Calculated properties

Sb4Ti3Zr (R3, rhombohedral) | r²SCAN | imaginary part of the interband dielectric function at 0.5 eV 28 | imaginary part of the interband dielectric function at 0.75 eV 23 | imaginary part of the interband dielectric function at 1 eV 24 | imaginary part of the interband dielectric function at 1.25 eV 23 | imaginary part of the interband dielectric function at 1.5 eV 22 | imaginary part of the interband dielectric function at 2 eV 18
CuMg3Pd (Cmcm, orthorhombic) | r²SCAN | imaginary part of the interband dielectric function at 0.5 eV 81 | imaginary part of the interband dielectric function at 0.75 eV 23 | imaginary part of the interband dielectric function at 1 eV 8.6 | imaginary part of the interband dielectric function at 1.25 eV 6.5 | imaginary part of the interband dielectric function at 1.5 eV 8.7 | imaginary part of the interband dielectric function at 2 eV 11